Calculated properties

| Crystal | Space group | Case | Method | Remark | Result |
|---|---|---|---|---|---|
| Co2ZrSi2 | I4/mmm | Sb(Si) defect, 1 of 10 replaced | SCAN | - | mean density of states in a window of roughly ±0.4 eV centred on EF 0.501 states/eV per atom |
| rock-salt strontium sulfide | - | P(S) defect, 1 of 27 replaced | DFT (r2SCAN) | doubtful | maximum site-projected spin moment 0.547 Bohr magnetons |
| Cd2ZnS3 | P3m1 | Sb(S) defect (next to 4 Cd), 1 of 12 replaced | DFT-PBEsol | doubtful: the moment doesn't fit the electron count, so bands are partly filled on this k-mesh | total spin magnetic moment of the cell 0.556 Bohr magnetons; maximum site-projected spin moment 0.125 Bohr magnetons |
| Ni2GeSi | Pmm2 | (110) surface, film 9.1 angstroms in thickness | DFT-PBEsol | - | work function 4.74 eV |
| Hf5N5O2 | C2/m | v(O)[0] defect, 36-atom simulation cell, with respect to the elemental phases | DFT-PBE | - | formation energy E_f 6.04 eV |
| Zr3Ti4N7 | C2/m | - | DFT (LDA) | - | mean density of states in a window of roughly ±0.4 eV centred on EF 0.402 states/eV per atom |
| VW2Si6 | C2/m | (010) surface, film 4.5 angstroms in thickness | r2SCAN+SOC | - | calculated bandgap energy 0.00 eV |
| CdFeCl4 | C2/m | two-dimensional (2D) nanosheet, layer number N = 1 | rev-vdW-DF2 | - | cleavage energy Ecl 0.21 J/m^2 |